Simulation summary

compound  symmetry  method  result
monoclinic HfCuInSeS2  No. 11  r2SCAN  calculated density 6.042 g/cm3; average nearest-neighbor distance 2.543 Å; cell parameter a 8.760 Å; b lattice parameter 3.748 Å; cell parameter along the c axis 8.925 Å; lattice angle β of the conventional cell 110.3 deg
tetragonal CoFe4Mn4  No. 139  PBEsol  calculated density 8.670 g/cm3; average nearest-neighbor distance 2.387 Å; cell parameter a 8.333 Å; cell parameter along the c axis 2.770 Å; average distance d_avg from Fe to the 8 nearest atoms 2.407 Å; average distance d_avg from Mn to the 8 nearest atoms 2.395 Å
hexagonal Ru2SrBaO6  No. 194  r2SCAN  calculated density 6.635 g/cm3; average nearest-neighbor distance 2.155 Å; cell parameter a 5.678 Å; cell parameter along the c axis 9.378 Å; average distance d_avg from Ba to the 12 nearest atoms 2.872 Å; average distance d_avg from Sr to the 12 nearest atoms 2.850 Å
V5Se2S2  C2/m  r2SCAN  calculated density 5.913 g/cm3; average nearest-neighbor distance 2.381 Å; cell parameter a 12.71 Å; b lattice parameter 3.245 Å; cell parameter along the c axis 8.879 Å; lattice angle β of the conventional cell 133.0 deg
orthorhombic InAlMgTe4  No. 40  HSE06  calculated density 4.687 g/cm3; average nearest-neighbor distance 2.681 Å; cell parameter a 8.698 Å; b lattice parameter 8.768 Å; cell parameter along the c axis 12.57 Å; average distance d_avg from Al to the 4 nearest atoms 2.665 Å
monoclinic Al3GaY3N7  No. 8  HSE06  calculated density 4.553 g/cm3; average nearest-neighbor distance 1.978 Å; cell parameter a 14.60 Å; b lattice parameter 3.354 Å; cell parameter along the c axis 8.185 Å; lattice angle β of the conventional cell 110.3 deg
In3GaP2Sb2  Amm2  r2SCAN  calculated density 5.197 g/cm3; average nearest-neighbor distance 2.574 Å; cell parameter a 4.307 Å; b lattice parameter 8.684 Å; cell parameter along the c axis 12.29 Å; average distance d_avg from P to the 4 nearest atoms 2.569 Å
orthorhombic Al6Pd4Nb3Hf3  No. 38  r2SCAN  calculated density 8.321 g/cm3; average nearest-neighbor distance 2.759 Å; cell parameter a 6.044 Å; b lattice parameter 12.63 Å; cell parameter along the c axis 7.326 Å; average distance d_avg from Hf to the 12 nearest atoms 2.907 Å
rhombohedral Pt6ZnMg3Si2  No. 160  PBEsol  calculated density 12.02 g/cm3; average nearest-neighbor distance 2.545 Å; cell parameter a 5.400 Å; cell parameter along the c axis 22.41 Å; average distance d_avg from Mg to the 16 nearest atoms 3.047 Å; average distance d_avg from Zn to the 16 nearest atoms 3.035 Å
orthorhombic Ag5CuLa2Sr  No. 38  r2SCAN  calculated density 7.230 g/cm3; average nearest-neighbor distance 2.863 Å; cell parameter a 3.872 Å; b lattice parameter 14.07 Å; cell parameter along the c axis 8.164 Å; average distance d_avg from Cu to the 3 nearest atoms 2.631 Å
Fe4RuCoAl6  Cmmm  r2SCAN  calculated density 6.233 g/cm3; average nearest-neighbor distance 2.444 Å; cell parameter a 4.062 Å; b lattice parameter 12.09 Å; cell parameter along the c axis 5.918 Å; average distance d_avg from Fe to the 8 nearest atoms 2.513 Å
WNi2Ru2  C2/m  r2SCAN  calculated density 13.01 g/cm3; average nearest-neighbor distance 2.550 Å; cell parameter a 8.270 Å; b lattice parameter 3.707 Å; cell parameter along the c axis 5.821 Å; lattice angle β of the conventional cell 133.9 deg
monoclinic Y3PSbAs  No. 12  r2SCAN  calculated density 5.311 g/cm3; average nearest-neighbor distance 2.908 Å; cell parameter a 21.72 Å; b lattice parameter 4.164 Å; cell parameter along the c axis 7.249 Å; lattice angle β of the conventional cell 109.4 deg
tetragonal Ga4Co6FeMn  No. 139  PBEsol  calculated density 9.059 g/cm3; average nearest-neighbor distance 2.445 Å; cell parameter a 4.029 Å; cell parameter along the c axis 16.79 Å; average distance d_avg from Fe to the 8 nearest atoms 2.429 Å; average distance d_avg from Mn to the 8 nearest atoms 2.429 Å
YPt5AlGa  Fmm2  r2SCAN  calculated density 15.16 g/cm3; average nearest-neighbor distance 2.663 Å; average distance d_avg from Al to the 12 nearest atoms 2.708 Å; average distance d_avg from Ga to the 12 nearest atoms 2.708 Å
orthorhombic Pt3Ti4Ta  No. 65  r2SCAN  calculated density 12.43 g/cm3; average nearest-neighbor distance 2.751 Å; cell parameter a 7.820 Å; b lattice parameter 8.218 Å; cell parameter along the c axis 3.980 Å; average distance d_avg from Ta to the 12 nearest atoms 2.856 Å
triclinic Ga2ZnS2Se2  No. 1  PBEsol  calculated density 4.578 g/cm3; average nearest-neighbor distance 2.346 Å; cell parameter a 5.374 Å; b lattice parameter 5.408 Å; cell parameter along the c axis 6.509 Å; average distance d_avg from Se to the 3 nearest atoms 2.431 Å
monoclinic Ga3AlCu4Te8  No. 5  r2SCAN  calculated density 5.731 g/cm3; average nearest-neighbor distance 2.590 Å; cell parameter a 8.538 Å; b lattice parameter 12.01 Å; cell parameter along the c axis 8.542 Å; lattice angle β of the conventional cell 90.00 deg
cubic Os3CoV4  No. 229  PBEsol  calculated density 13.27 g/cm3; average nearest-neighbor distance 2.568 Å; cell parameter a 5.930 Å; average distance d_avg from Co to the 8 nearest atoms 2.568 Å; average distance d_avg from Os to the 8 nearest atoms 2.568 Å
orthorhombic InAlPt5Pd  No. 71  r2SCAN  calculated density 16.47 g/cm3; average nearest-neighbor distance 2.786 Å; cell parameter a 5.573 Å; b lattice parameter 5.608 Å; cell parameter along the c axis 7.897 Å; average distance d_avg from Pd to the 12 nearest atoms 2.794 Å
tetragonal Al2Lu5YN2  No. 139  r2SCAN  calculated density 8.655 g/cm3; average nearest-neighbor distance 2.508 Å; cell parameter a 6.545 Å; cell parameter along the c axis 9.368 Å; average distance d_avg from Y to the 2 nearest atoms 2.388 Å; average distance d_avg from Lu to the 2 nearest atoms 2.311 Å
orthorhombic Al3In2As4Sb  No. 44  HSE06  calculated density 4.637 g/cm3; average nearest-neighbor distance 2.507 Å; cell parameter a 4.200 Å; b lattice parameter 20.99 Å; cell parameter along the c axis 5.947 Å; average distance d_avg from Al to the 4 nearest atoms 2.536 Å
monoclinic Ta4C2Se3S  No. 6  r2SCAN+D3(BJ)  calculated density 9.965 g/cm3; average nearest-neighbor distance 2.365 Å; cell parameter a 5.729 Å; b lattice parameter 3.305 Å; cell parameter along the c axis 9.151 Å; lattice angle β of the conventional cell 102.1 deg
tetragonal ordered ZrSe0.25S0.75  No. 107  r2SCAN  calculated density 5.979 g/cm3; average nearest-neighbor distance 2.645 Å; cell parameter a 5.096 Å; cell parameter along the c axis 11.55 Å; average distance d_avg from S to the 6 nearest atoms 2.719 Å; average distance d_avg from Se to the 6 nearest atoms 2.766 Å